First-principles data

crystal; case; theory; remark; highest harmonic normal-mode frequency of the gas species with the glass network fixed [cm^-1]; 2nd highest harmonic frequency of the guest (host atoms fixed) [cm^-1]; 3rd highest guest harmonic frequency in the frozen-host approximation [cm^-1]; 4th highest harmonic vibrational wavenumber of the guest in the rigid glass [cm^-1]; 5th highest harmonic vibrational wavenumber of the guest in the rigid glass [cm^-1]
Si27C18O45H54 model of organosilicate glass (SiCOH) with a methyl-to-silicon ratio of 2:3; one NO molecule, guest at the saddle point, in the migration bottleneck of one glass model, centred 1.87 Å from the nearest atom before gas insertion, tightest contact O to H 2.32 Å; r²SCAN+rVV10; "the glass is a bond-switching model; the search can miss sites where the gas takes an electron or reacts"; 1970; 190; 180; 130; 130